Compound & Symmetry & Case & Functional & Remark & Result \\
\hline
Cu2Ti3CrS8 & R-3m, No. 166 & - & PBEsol+DMFT & not the ground state & largest screened d-shell local moment in the paramagnetic phase 3.150 μB; max. instantaneous d moment 3.382 μB \\
KAsF6 & R-3m, No. 166 & (11-20)-oriented surface, film 15.0 angstroms in thickness & HISS & - & E_vac − E_CBM 2.85 eV \\
SrAg4 & I4/mmm, No. 139 & - & r²SCAN & - & lattice parameter a 4.378 Å; c 12.11 Å; crystal density 7.425 g/cm3; mean distance to the closest neighbouring atom 2.852 Å; min. internuclear distance 2.678 Å \\
AgIn12Bi6 & R-3, No. 148 & - & BEEF-vdW & - & electronic density of states near the Fermi level (within about 0.4 eV) 0.497 states/eV per atom \\
YHfN2 & R-3m, No. 166 & (11-20)-oriented surface, film 9.8 angstroms in thickness & MVS & doubtful & electronic density of states near the Fermi level (within about 0.2 eV) 0.343 states/eV per atom \\
MnFe4 & Fmmm, No. 69 & - & HSEsol & - & computed bandgap 0.00 eV \\
PtPdV6Si2Ge2 & Pm, No. 6 & - & SCAN & - & electronic density of states near the Fermi level (within about 0.4 eV) 0.674 states/eV per atom \\
Cu9GaAl2 & P4/mmm, No. 123 & Cd dopant on an Al site (CdAl), 1 out of 8 & optPBE-vdW & - & electronic density of states near the Fermi level (within about 0.4 eV) 0.283 states/eV per atom \\